triclinic LiAgHgSnS3Te (space group P1) was studied in LDA (remark: doubtful: it includes the strain energy of another functional's geometry), where its energy of mixing ΔE_mix (reference states: Ag2HgSnS3Te and Li2HgSnS3Te, both in space group Cm) equals -2.674 meV per atom.